HSE06 predicts that HgNaSe (space group C2/m) (remark: doubtful: it relaxed to a cell whose proportions differ from the given one's by over 8%) has a calculated band-gap energy of 2.23 eV.

HSE06 predicts that AlAsO4 (space group C2221) (on the lattice of GaAsO4) has a calculated band-gap energy of 6.22 eV.

LDA gives ordered Sb2S0.5Se1.5Te (space group R3m) a calculated band-gap energy of 0.42 eV.

r2SCAN gives AlBaBr6 (space group Fm-3m) (under 1.5 GPa) a calculated band-gap energy of 0.00 eV.